compound  case  theory  remark  segregation energy relative to a substitutional site in bulk Al3Sc (negative = favorable segregation) [eV]
Co_Al at the Σ11 (113)[1-10] symmetric tilt boundary in L1_2-ordered Al3Sc  solute swapped for an Al atom 2.5 Å from the plane of the boundary, one per 1.11 nm² of boundary area  r2SCAN  not checked against measurements  0.20
Ti substituting for Sc at the coincidence interface of Al3Sc(111) with two sheets of graphene  substituting on the most open Sc site, one solute atom per 0.87 nm², matched at 3:16 surface cells, rotated by 30°, graphene strained by 1.8% and 1.8%  r²SCAN+rVV10  not checked against measurements; an idealized interface, with no sites tried inside the graphene  -0.22